{"formula": "Ni2HfGe2", "sg": "P4/nmm", "xc": "rev-vdW-DF2", "density of electronic states g(E) within roughly 0.4 eV on either side of the Fermi level [states/eV per atom]": 0.469}